Calculated properties

When CsSrRhH6 [F-43m] is calculated with r2SCAN, the V/N is 15.2 Å³ per atom. When Mn2Au3Si [P21/m] is calculated with r2SCAN, the total magnetic moment per atom is 0.00 μB per atom.